First-principles data

r2SCANh run on orthorhombic Mg2Ti3O8 (Pmn21, No. 31) finished: net magnetization = 0.0 Bohr magnetons per atom
DFT (r2SCAN) run on tetragonal GaAl4 (I4/mmm, No. 139) finished: net magnetization = 0.0 Bohr magnetons per atom
r2SCAN+rVV10 run on BaB3N3F2 (P321) finished: net magnetization = 0.0 Bohr magnetons per atom
DFT (r2SCAN) run on rhombohedral Cs4BaSr3Sb3AsO12 (R3, No. 146) finished: net magnetization = 0.0 Bohr magnetons per atom
DFT (r2SCAN) run on orthorhombic B2CN (Pmma, No. 51) finished: net magnetization = 0.0 Bohr magnetons per atom
r2SCAN+rVV10 run on defect chalcopyrite cadmium aluminum sulfide (I-4, No. 82) finished: net magnetization = 0.0 Bohr magnetons per atom
DFT (r2SCAN) run on monoclinic CuNiV2O7 (P21/c, No. 14) finished: net magnetization = 0.0 Bohr magnetons per atom
DFT (r2SCAN) run on trigonal Hf5C4Cl2 (P-3m1, No. 164) finished: net magnetization = 0.0 Bohr magnetons per atom
hybrid DFT (HSE06) run on monoclinic CaGaTiN3 (Cc, No. 9) finished: net magnetization = 0.0 Bohr magnetons per atom
DFT-PBEsol run on tetragonal CuAl3 (P4/mmm, No. 123) finished: net magnetization = 0.0 Bohr magnetons per atom
DFT (r2SCAN) run on BaB2C2 (I4/mcm) finished: net magnetization = 0.0 Bohr magnetons per atom
DFT (r2SCAN) run on rhombohedral Zr8Tc (R-3, No. 148) finished: net magnetization = 0.0 Bohr magnetons per atom
DFT-PBEsol run on LaRu2Be6 (Cmmm) finished: net magnetization = 0.0 Bohr magnetons per atom
r2SCAN+rVV10 run on YOI (P4/nmm) finished: net magnetization = 0.0 Bohr magnetons per atom
DFT (r2SCAN) run on triclinic K3Li2AlGe2S8 (P1, No. 1) finished: net magnetization = 0.0 Bohr magnetons per atom
DFT (r2SCAN) run on orthorhombic Zn2ZrTiN4 (Pmc21, No. 26) finished: net magnetization = 0.0 Bohr magnetons per atom
DFT (r2SCAN) run on orthorhombic Y2HfN3 (Immm, No. 71) finished: net magnetization = 0.0 Bohr magnetons per atom
r2SCAN+U run on trigonal NaUF4 (P3, No. 143) (remark: the magnetic order is undecided) finished: net magnetization = 0.2 Bohr magnetons per atom
DFT (LDA) run on monoclinic Li2BaGaAlO2N2 (P2/m, No. 10) finished: net magnetization = 0.0 Bohr magnetons per atom
DFT (r2SCAN) run on hexagonal dipotassium hexafluoronickelate (K2NiF6) (P63mc, No. 186) finished: net magnetization = 0.0 Bohr magnetons per atom
DFT (r2SCAN) run on trigonal CaAl2CO2 (P-3m1, No. 164) finished: net magnetization = 0.0 Bohr magnetons per atom
DFT (r2SCAN) run on tetragonal BaAgCuSiTe4 (I-4, No. 82) finished: net magnetization = 0.0 Bohr magnetons per atom
DFT-PBEsol run on orthorhombic TiCoB (Cmcm, No. 63) finished: net magnetization = 0.5 Bohr magnetons per atom
DFT (r2SCAN) run on trigonal Hf6Te2S (P-3m1, No. 164) finished: net magnetization = 0.0 Bohr magnetons per atom